Simulation summary

HF attack on Si(OH)F₂-OH in water with cleavage of the Si-O bond (3 extra explicit H2O, [etchant] = 1 M, associative pathway) was studied in LC-ωPBE-D3(BJ)/SMD//B3LYP-D4 (remark: this method missed its lab check; the vibrations don't confirm a saddle), where its Gibbs energy of the third transition state relative to the separated reactants (Si-O breaks, 25 °C) equals 31.5 kJ/mol.
the aqueous cleavage of the Si-N bond of Si(OSiH3)(NH2)2-NHSiH3 (a cluster model of silicon oxynitride) by HF (3 further explicit waters, etchant at 1 mol/L, associative path) was studied in r2SCAN-D4/SMD//B3LYP-D4 (remark: this method missed its lab check; in ωB97M-V/SMD it lies below a neighboring minimum, so is no barrier from that side), where its Gibbs energy of the third transition state relative to the separated reactants (H transfer, 25 °C) equals -39.2 kJ/mol.
Within ωB97M-V/C-PCM//B3LYP-D4, the Br₂-induced oxidation in water of the Ga–P linkage in a Ga(OH)₂(H₂O)–PH₂ cluster representing GaP (with 3 extra water molecules treated explicitly, 1 mol L⁻¹ etchant, oxidation via a multistep mechanism) (remark: this method missed its lab check; in ωB97M-V/SMD it lies below a neighboring minimum, so is no barrier from that side; the vibrations don't confirm a saddle; includes the metal's uptake of water; the metal may hold too few waters) is found to have a Gibbs energy of the third transition state relative to the separated reactants (Ga-Br forms and P-Br breaks, 25 °C) of -164.3 kJ/mol.
the Si–N bond-breaking reaction between OH⁻ and a cluster mimicking silicon nitride (Si(NHSiH₃)₃-NH₂) under aqueous conditions (3 extra explicit H2O, [etchant] = 1 M, associative pathway) was studied in ωB97M-V/C-PCM//B3LYP-D4 (remark: this method missed its lab check; in ωB97M-V/SMD it lies below a neighboring minimum, so is no barrier from that side), where its Gibbs energy of the third transition state relative to the separated reactants (Si-N breaks and H transfer, 25 °C) equals 19.6 kJ/mol.
the aqueous-phase reaction of HF₂⁻ with SiH₂F-SiH₃ (Si cluster model) that breaks the Si-Si bond (3 extra explicit H2O, [etchant] = 1 M, associative pathway) was studied in ωB97M-V/C-PCM//B3LYP-D4 (remark: this method missed its lab check; in ωB97M-V/SMD it lies below a neighboring minimum, so is no barrier from that side), where its Gibbs energy of the third transition state relative to the separated reactants (Si-F forms and H transfer, 25 °C) equals 58.6 kJ/mol and its Gibbs energy of the fourth transition state relative to the separated reactants (2 H transfers, 25 °C) equals 41.2 kJ/mol.
the Br₂-induced oxidation in water of the Ga–As linkage in a GaCl₂(H₂O)–AsH₂ cluster representing GaAs (with 3 extra water molecules treated explicitly, 1 mol L⁻¹ etchant, oxidation via a multistep mechanism) was studied in ωB97M-V/C-PCM//B3LYP-D4 (remark: this method missed its lab check; no saddle was found, so a constrained structure stands in for it; includes the metal's uptake of water; the metal may hold too few waters), where its Gibbs energy of the third transition state relative to the separated reactants (As-Br forms and H transfer, 25 °C) equals -39.4 kJ/mol.
Within LC-ωPBE-D3(BJ)/SMD//B3LYP-D4, the aqueous cleavage of the Si-N bond of Si(NH2)3-NHSiH3 (a cluster model of silicon nitride) by HO2⁻ (keeping its O-O bond) (3 extra explicit H2O, [etchant] = 1 M, associative pathway) (remark: this method missed its lab check; in ωB97M-V/SMD it lies below a neighboring minimum, so is no barrier from that side) is found to have a Gibbs energy of the third transition state relative to the separated reactants (Si-N breaks and H transfer, 25 °C) of 44.9 kJ/mol.
Within ωB97M-V/SMD//B3LYP-D4, aqueous Ti-O scission with H₂O₂ as the etching species (no O-O cleavage, Ti(OH)₂F-OTi(OH)₃ cluster for TiO₂) (3 extra explicit H2O, [etchant] = 1 M, incoming ligand coordinates to the metal first) (remark: this method missed its lab check; in ωB97M-V/SMD it lies below a neighboring minimum, so is no barrier from that side; includes the metal's uptake of water; the metal may hold too few waters; forms with a further bridge, which can be much lower, were left out) is found to have a Gibbs energy of the third transition state relative to the separated reactants (Ti-O forms and 2 H transfers, 25 °C) of -6.5 kJ/mol.
the Si–N bond-breaking reaction between H₂PO₄⁻ and a cluster mimicking silicon nitride (Si(NH₂)₂F-NHSiH₃) under aqueous conditions (3 extra explicit H2O, [etchant] = 1 M, associative pathway) was studied in r2SCAN-D4/SMD//B3LYP-D4 (remark: this method missed its lab check; no saddle was found, so a constrained structure stands in for it), where its Gibbs energy of the third transition state relative to the separated reactants (Si-N breaks, 25 °C) equals 9.9 kJ/mol.
Within r2SCAN-D4/SMD//B3LYP-D4, hydrolysis of Si(OH)F₂–OSiH₃ (a cluster mimicking SiO₂) at the Si–O bond promoted by H₃PO₄(aq) (3 extra explicit H2O, [etchant] = 1 M, associative pathway) (remark: this method missed its lab check; in ωB97M-V/SMD it lies below a neighboring minimum, so is no barrier from that side) is found to have a Gibbs energy of the third transition state relative to the separated reactants (H transfer, 25 °C) of 24.1 kJ/mol.
Within PBE0-D3(BJ)/SMD//B3LYP-D4, Ge-Ge bond breaking by HF in aqueous germanium etching (cluster model GeH₂(OH)-GeH₃) (3 extra explicit H2O, [etchant] = 1 M, associative pathway) (remark: this method missed its lab check; in ωB97M-V/SMD it lies below a neighboring minimum, so is no barrier from that side) is found to have a Gibbs energy of the third transition state relative to the separated reactants (2 H transfers, 25 °C) of 132.6 kJ/mol.
aqueous-phase, H₂PO₄⁻-mediated Si–N hydrolysis of the SiN_x cluster model Si(NHSiH₃)₂(OH)-NHSiH₃ (3 extra explicit H2O, [etchant] = 1 M, associative pathway) was studied in r2SCAN-D4/SMD//B3LYP-D4 (remark: this method missed its lab check; in ωB97M-V/SMD it lies below a neighboring minimum, so is no barrier from that side), where its Gibbs energy of the third transition state relative to the separated reactants (Si-N breaks, 25 °C) equals 34.4 kJ/mol.
OH⁻-induced Si–N scission of Si(NHSiH₃)(OSiH₃)(OH)-NHSiH₃ (SiON cluster model) in water (3 extra explicit H2O, [etchant] = 1 M, associative pathway) was studied in ωB97M-V/SMD//B3LYP-D4 (remark: this method missed its lab check; in ωB97M-V/SMD it lies below a neighboring minimum, so is no barrier from that side), where its Gibbs energy of the third transition state relative to the separated reactants (Si-N breaks, 25 °C) equals 28.6 kJ/mol.
Within PBE0-D3(BJ)/SMD//B3LYP-D4, Si–Si bond cleavage in the silicon cluster model SiH₂(SiH₃)-SiH₃ by OH⁻ in the presence of N(CH₃)₄⁺ in aqueous solution (3 extra explicit H2O, [preassociated etchant] = 1 M, associative mechanism) (remark: this method missed its lab check; in ωB97M-V/SMD it lies below a neighboring minimum, so is no barrier from that side) is found to have a Gibbs energy of the third transition state relative to the separated reactants (H transfer, 25 °C) of 30.5 kJ/mol.
Within ωB97M-V/C-PCM//B3LYP-D4, the aqueous cleavage of the In-O bond of In(OH)2(H2O)-OZn(OH)(H2O)2 (a cluster model of an oxide of In, Ga, Zn or Sn, such as IGZO or ITO) by HF with H3O⁺ (3 further explicit waters, etchant at 1 mol/L, its parts already together, a path on which the metal first binds the new group) (remark: this method missed its lab check; in ωB97M-V/SMD it lies below a neighboring minimum, so is no barrier from that side; includes the metal's uptake of water; the metal may hold too few waters; forms with a further bridge, which can be much lower, were left out) is found to have a Gibbs energy of the third transition state relative to the separated reactants (In-O breaks, 25 °C) of -99.5 kJ/mol.
Within ωB97M-V/SMD//B3LYP-D4, the cleavage of the Si-N bond in Si(OH)₃-NHSiH₃ (Si3N4 cluster model) by aqueous F⁻ in the presence of NH₄⁺ (3 extra explicit H2O, [preassociated etchant] = 1 M, associative mechanism) (remark: this method missed its lab check; in ωB97M-V/SMD it lies below a neighboring minimum, so is no barrier from that side) is found to have a Gibbs energy of the third transition state relative to the separated reactants (Si-N breaks and H transfer, 25 °C) of 14.2 kJ/mol.